Simulation summary

crystal & symmetry & functional & energy of formation [eV per atom] \\
\hline
Cd3HgZn2Te3Se3 & Cm & DFT-HSE06 & -0.62 \\